Calculated properties

Ru (P63/mmc), Ti-B pair (Ti on Ru's site and interstitial B), 96-site supercell, 4.51 Å apart, sharing 1 host neighbour, B beside 6 Ru by DFT (r2SCAN) → closest B-Ru contact 2.00 angstrom